First-principles data

When Cs₂NpBr₄Cl₂ in No. 12 is calculated with HSE06 hybrid DFT, the calculated minimum direct energy gap is 3.25 eV.
We ran r2SCAN shifted to the HSE06 gap on BaLa₂PtO₅ in No. 127 and found that its n(0) is 2.23, its ion-clamped dielectric constant is 4.96, its index of refraction at 589 nm is 2.30, its long-wavelength birefringence is 0.030, its optical anisotropy Δn (589 nm) is 0.036 and its Abbe number is 24.
When BaSrNb2O6 in P4/mmm is calculated with r2SCAN meta-GGA, the magnitude of e²qQ/h at the Sr site is 2.18 MHz, the highest NQR transition frequency for Sr is 0.364 MHz, the electric field gradient (EFG) V_zz at niobium nuclei is -0.37 ×10²¹ V/m², the quadrupole asymmetry parameter for niobium is 0.00, the magnitude of e²qQ/h at the Nb site is 2.90 MHz and the highest NQR transition frequency for Nb is 0.483 MHz.
We ran r2SCAN meta-GGA on Sr₂PtCu in No. 11 and found that its Sr 4d contribution to N(E_F) in states per eV per Sr atom is 0.33, its Pt 5d contribution to N(E_F) in states per eV per Pt atom is 0.12 and its Cu 3d contribution to N(E_F) in states per eV per Cu atom is 0.050.
We ran r2SCAN+U+rVV10 on CsAgVBr₆ in No. 5 and found that its Br 4p electron count per atom (filled states) is 5.5 and its mean energy of the filled bromine 4p states measured from the valence band edge is -2.09 eV.
We ran r2SCAN meta-GGA on ZrAg₅ in No. 12 and found that its density of states at the Fermi level is 0.46 per eV per atom.
We ran r2SCAN+U+rVV10 on Na₄FeCl₆F in No. 216 and found that its Na–F nearest-neighbor distance is 2.13 Å and its Fe–Cl nearest-neighbor distance is 2.41 Å.
When KSrHgBi in F-43m is calculated with HSE06 hybrid DFT, the calculated energy gap is 1.07 eV.
When Sc₅NCl₈ in No. 12 is calculated with r2SCAN meta-GGA, the elastic constant C46 is 1.8 GPa.
When NaLiNbCl₆ in No. 163 is calculated with r2SCAN+rVV10, the mean Na Bader volume is 9.2 Å^3, the mean Li Bader volume is 3.5 Å^3, the mean Nb Bader volume is 12.1 Å^3 and the mean Cl Bader volume is 30.6 Å^3.
We ran r2SCAN meta-GGA on SrRuO₄Cl in No. 2 and found that its net spin moment is 0.14 μB/atom.
When KCr(SO₄)₂ (anhydrous chrome alum) in No. 147 is calculated with r2SCAN+U shifted to the HSE06 gap, the n(E ⊥ c) at 589 nm is 1.67 and the index of refraction along c at a wavelength of 589 nm is 1.68.
We ran r2SCAN meta-GGA on Mg₃Ga₁₃ in No. 38 and found that its calculated energy gap is 0.00 eV.
We ran r2SCAN+rVV10 on Rb₂CeAg₂Se₄ in No. 12 and found that its electron effective mass m_n* (density of states) is 27 m_e, its 300 K effective density of conduction-band states N_C is 3.5e+21 per cm³, its energy distance from the lowest conduction band to the next is 0.01 eV, its valence-band hole effective mass is 1.3 m_e, its hole density-of-states effective mass is 3.2 m_e and its effective density of states at the valence band edge at room temperature is 1.4e+20 per cm³.
We ran r2SCAN meta-GGA on LaCu₂Ga₅ in No. 71 and found that its electric field gradient (EFG) V_zz at lanthanum nuclei is -4.27 ×10²¹ V/m², its quadrupole asymmetry parameter for lanthanum is 0.97, its magnitude of e²qQ/h at the La site is 21.3 MHz, its highest NQR transition frequency for La is 4.09 MHz, its electric field gradient (EFG) V_zz at copper nuclei is 0.99 ×10²¹ V/m² and its quadrupole asymmetry parameter for copper is 0.24.
When Mg₁₅Si in No. 187 is calculated with r2SCAN meta-GGA, the interband imaginary permittivity ε″ at 0.5 eV is 151, the interband imaginary permittivity ε″ at 0.75 eV is 112, the interband imaginary permittivity ε″ at 1 eV is 81, the interband imaginary permittivity ε″ at 1.25 eV is 50, the interband imaginary permittivity ε″ at 1.5 eV is 31 and the interband imaginary permittivity ε″ at 2 eV is 14.
We ran r2SCAN+rVV10 on Sc₆Bi₅Te in No. 12 and found that its Sc 3d electron count per atom (filled states) is 1.8, its scandium 3d band centre (filled states only, Fermi level at zero) is -2.50 eV, its Bi 6s electron count per atom (filled states) is 1.7, its bismuth 6s band centre (filled states only, Fermi level at zero) is -11.37 eV, its Bi 6p electron count per atom (filled states) is 4.0 and its bismuth 6p band centre (filled states only, Fermi level at zero) is -2.84 eV.
We ran r2SCAN with spin–orbit coupling on Ba₂CaCrN₄ in No. 59 and found that its SOC-induced valence-band spin splitting is 0.00 meV, its valence-band spin-splitting strength α_v is 0.00 eV Å, its conduction-band spin splitting is 0.00 meV and its spin-splitting coefficient α for conduction electrons is 0.00 eV Å.
When Re₂OBr₈ in No. 2 is calculated with r2SCAN+rVV10, the mean Re Bader volume is 13.6 Å^3, the mean O Bader volume is 12.3 Å^3 and the mean Br Bader volume is 33.2 Å^3.
We ran r2SCAN meta-GGA on SnB4O7 in Pmn21 and found that its bulk modulus is 146 GPa.
When AgAuTeSe3 in P21/m is calculated with r2SCAN+rVV10, the elastic constant C44 is 16.2 GPa, the elastic constant C55 is 9.2 GPa, the elastic constant C66 is 28.1 GPa, the elastic constant C15 is 5.5 GPa, the elastic constant C25 is 5.8 GPa and the elastic constant C35 is 3.8 GPa.
When Rb₄OTe in No. 63 is calculated with r2SCAN+rVV10, the energy above the hull (EAH) is 19 meV per atom, the cohesive energy is 2.62 eV atom⁻¹, the crystallographic density D_x is 3.85 g/cc and the formation enthalpy with spin-orbit coupling is -1.171 eV atom⁻¹.
We ran r2SCAN meta-GGA on ZrVCo in No. 38 and found that its formation energy is -0.15 eV atom⁻¹.
When the 193Ir nuclear gamma resonance (NGR) spectrum of La₈Ir₄In in No. 12 is calculated with r2SCAN meta-GGA, the ⟨δ⟩ relative to Ir metal is 3.27 mm/s.